the gas-phase dissociation ZnFI⁺ → ZnF⁺ + I | ωB97M-V//ωB97X-D3(BJ) (remark: not checked against measurements) | E_diss at 0 K 2.48 eV